First-principles data

BaNiF4 (barium nickel tetrafluoride) [#36], (110) facet, outermost layer F, subsurface Ba, from the bulk band edges / HSE06 / electron affinity 0.49 eV
cubic Sc2O3 [Ia-3], (111) surface, ending in 3 O over 3 O and 3 O / r²SCAN / outward shift δz of outer O atoms with respect to mid-slab -0.05 Å
high-pressure clinoenstatite (magnesium metasilicate), (001) facet, outermost layer O, subsurface 2 O, from the bulk band edges / HSE06 / E_vac − E_VBM 8.28 eV
YOF (yttrium oxide fluoride) [#62], (100) facet, outermost layer F, subsurface Y, from the bulk band edges / r²SCAN / E_vac − E_VBM 7.26 eV
BaMnP2O7 [#2], (01-1) facet, outermost layer O, subsurface O and Ba / r2SCAN+U / atom-projected moment m of the Mn atoms closest to the surface 4.13 μ_B
zircon-type scandium orthovanadate, silicon-for-vanadium substitution / r2SCAN with HSE06 band edges (remark: further charges may be stable) / FWHM at 300 K of the luminescence from electron capture by a centre of charge 0 0.65 eV
K2Na4Be2O5 [P42/mnm], N on O's site, site 8j at 0.23 0.23 0.36 / r2SCAN with HSE06 band edges / unpaired electron count at charge +1 0.00 / unpaired electron count at charge 0 1 / unpaired electron count at charge -1 0.00
Ca2SeS [R-3m], (21-34) surface, ending in Ca2SeS over Ca2SeS, from the bulk band edges / r²SCAN / electron affinity 2.39 eV
Be2TeSe [#122], vacant tellurium site, at the allowed chemical potentials that minimize its formation energy / r2SCAN with HSE06 band edges / formation energy at the VBM for charge state +2 0.48 eV / formation energy at the VBM for charge state +1 1.95 eV / formation energy at the VBM for charge state 0 3.63 eV / formation energy at the VBM for charge state -1 6.31 eV / formation energy at the VBM for charge state -2 8.49 eV / formation energy at the VBM for charge state -3 11.86 eV
In2GeS4 [#62], antisite sulfur on the indium sublattice, Wyckoff 4c, x = 0.07, y = 0.25, z = 0.1 / r2SCAN with HSE06 band edges (remark: further charges may be stable) / charge-state transition level (+1/-1) referenced to the VBM 0.53 eV / charge-state transition level (+1/-1) under the CBM 0.77 eV
D022 HfGa3 [I4/mmm], (101) surface, ending in Ga over Ga and Hf / r²SCAN / work function Φ 4.42 eV
Co5Al4Si [#123], (001) facet, outermost layer half a plane of Si, subsurface Co / r²SCAN / outward shift δz of outer Si atoms with respect to mid-slab -0.30 Å